First-principles data

When Ga0.75In0.25Sb (alloy, F-43m) is measured, the band gap is 0.5 eV (polycrystal, 300 K, electrical and optical). With HISS, we obtain for InGa3Sb4 (space group Pmm2, orthorhombic) a computed maximum gap around the Fermi energy of 0.793 eV and a computed energy separation between the highest filled and lowest empty states of 0.793 eV.
With PBEsol, we obtain for the (11-20) surface of Ba2Zn2SiSn (space group P-6m2) (6.7 Å film) a computed energy band gap of 0.00 eV.
Calculations on Y2NiZn (space group Fm-3m) with vdW-DF2 yield a density of states within about 0.4 eV of the Fermi energy of 0.778 states/eV per atom, an isotropic shear modulus μ (Hill approximation) of 29.74 GPa, an E_Hill of 77.56 GPa, an elastic stiffness c11 of 111.8 GPa, an elastic stiffness c12 of 43.14 GPa and an elastic stiffness c44 of 27.01 GPa.
Calculations on the (001) surface of Ta4InSe4S4 (space group F-43m) (10.4 Å film) with r2SCAN yield a WF of 4.69 eV.